Calculated properties

With transition-state theory on ωB97M-V//PBE0-D3(BJ), we obtain for the gas-phase reaction Ti(NMe2)4 + H2 → TiH(NMe2)3 + HNMe2 (remark: not checked against measurements) a log10(k_obs/s⁻¹) under pseudo-first-order conditions, 100 Pa co-reactant, 200 °C of -9.7, a log10(k_obs/s⁻¹) under pseudo-first-order conditions, 100 Pa co-reactant, 300 °C of -7.4 and a log10(k_obs/s⁻¹) under pseudo-first-order conditions, 100 Pa co-reactant, 400 °C of -5.8.

Calculations on the etch step *NbCl + *Cl → NbCl2(g) (the Nb is an adatom, and takes Cl from the terrace) on Nb(110) with 0.8 Cl per nm² on its terrace (1.23 nm² cell) with r²SCAN+rVV10 (remark: not checked against measurements) yield a reaction energy excluding product desorption of 0.10 eV.